First-principles data

At the r2SCAN meta-GGA level, LuYAl₂O₆ [R32, #155] (at p = 3 GPa) shows a change in volume of -1.349 %.
According to r2SCAN meta-GGA, CaZn₂Sb₂ [P3̄m1, #164] (at p = 1.5 GPa) has a change in volume of -2.800 %.
According to r2SCAN meta-GGA, HfNb2N3 [P4/mmm] (at 3 GPa) has a change in volume of -0.960 %.
At the GGA-PBE level, WPb₂ [P6₂22, #180] (at p = 0.5 GPa) shows a change in volume of -0.552 %.
At the PBE+D3(BJ) level, W₃MoS₈ [P6̄m2, #187] (at p = 2 GPa) shows a change in volume of -3.231 %.
According to GGA-PBE, CaCu₂O₂ [I4₁/amd, #141] (at p = 20 GPa) has a change in volume of -17.06 %.
According to GGA-PBE, Sn₂GeC [P4̄m2, #115] (at p = 4 GPa) has a change in volume of -4.997 %.
At the GGA-PBEsol level, Zr₃Fe₄Sb₂ [P6̄2m, #189] (at p = 4.5 GPa) shows a change in volume of -2.668 %.
At the GGA-PBEsol level, InAl2 [I4/mmm] (at 12 GPa) shows a change in volume of -12.98 %.
At the GGA-PBEsol level, Cs₂LiInI₆ [P4/mmm, #123] (at p = 2 GPa) shows a change in volume of -9.685 %.
According to GGA-PBEsol, HfNb₃N₄ [R3̄m, #166] (at p = 2 GPa) has a change in volume of -0.615 %.
According to GGA-PBE, chalcopyrite copper gallium selenide (at p = 2 GPa) has a change in volume of -3.077 %.
At the GGA-PBE level, MnAu2 [I4/mmm] (at 15 GPa) shows a change in volume of -8.759 %.
According to r2SCAN meta-GGA, CuPt-ordered GaAlAs₂ (at p = 1 GPa) has a change in volume of -1.305 %.
According to rev-vdW-DF2, Ge₂SbGaTe₅ [P3m1, #156] (at p = 3 GPa) has a change in volume of -5.996 %.
At the GGA-PBE level, La₄InSnSi₄ [P4/m, #83] (at p = 4.5 GPa) shows a change in volume of -6.510 %.
According to GGA-PBEsol, RuCoSi4 [R-3m] (at 6 GPa) has a change in volume of -2.961 %.
At the rev-vdW-DF2 level, MgCdPb₂O₄ [P4mm, #99] (at p = 6 GPa) shows a change in volume of -14.41 %.
At the r2SCAN meta-GGA level, lanthanum scandate (LaScO₃) [P3m1, #156] (at p = 2 GPa) shows a change in volume of -1.614 %.
At the PBE+D3(BJ) level, Ga2SeS [R3m] (at 4.5 GPa) shows a change in volume of -9.440 %.
At the r2SCAN meta-GGA level, GeSnN2 [R-3m] (at 5 GPa) shows a change in volume of -2.953 %.
At the rev-vdW-DF2 level, AlBN₂ [P3m1, #156] (at p = 2 GPa) shows a change in volume of -0.904 %.
According to GGA-PBE, CsInHf₂O₆ [P4/mmm, #123] (at p = 6 GPa) has a change in volume of -3.717 %.
At the GGA-PBEsol level, Pb₂CoZnS₄ [P4/mmm, #123] (at p = 3 GPa) shows a change in volume of -5.844 %.
At the r2SCAN+rVV10 level, SnPBr [P3m1, #156] (at p = 1 GPa) shows a change in volume of -3.509 %.
At the rev-vdW-DF2 level, CdSiAsCl [P3m1] (at 2 GPa) shows a change in volume of -4.779 %.
At the GGA-PBE level, Li₂BiNbO₆ [R3̄, #148] (at p = 8 GPa) shows a change in volume of -5.725 %.
According to GGA-PBEsol, WReO6 [P4/mmm] (at 4 GPa) has a change in volume of -1.519 %.
At the PBE+D3(BJ) level, 1T-titanium diselenide [P3̄m1, #164] (at p = 1.5 GPa) shows a change in volume of -3.092 %.
According to GGA-PBE, B82 Ni₂In (at p = 8 GPa) has a change in volume of -5.143 %.
At the GGA-PBEsol level, Ti₂MoN₃ [P3̄m1, #164] (at p = 20 GPa) shows a change in volume of -5.363 %.
According to GGA-PBEsol, MnCoNi₆ [R3̄m, #166] (at p = 16 GPa) has a change in volume of -6.510 %.